First-principles data

crystal, symmetry, system, theory, remark, "Q (V_Al mechanism, equilibrium, Nb-rich, from the most stable site) [eV]", "activation energy for Al-vacancy-mediated diffusion at equilibrium under Al-rich conditions, referenced to the most stable site [eV]"
NbAl3 (niobium trialuminide), I4/mmm, "Fe in solid solution, chemical potentials bounded by the elemental phases or spontaneous vacancy formation, competing compounds not considered", DFT (r2SCAN), this method missed its lab check, 3.10, 5.14